Calculated properties

InYb (space group No. 221) by MS0 (remark: doubtful) → density of states within about 0.2 eV of the Fermi level 0.418 states/eV per atom
PtPdB (space group No. 43) by DFT-PBEsol → bulk modulus 222 GPa